Calculated properties

Compound & Symmetry & Case & Functional & Remark & Heat of solution of lanthanum (references: bulk La and bulk Si) [eV] \\
\hline
Ti$_{3}$SiC$_{2}$ & P6$_{3}$/mmc & La-on-Si substitution (LaSi) & r2SCAN & not checked against measurements & 2.81 \\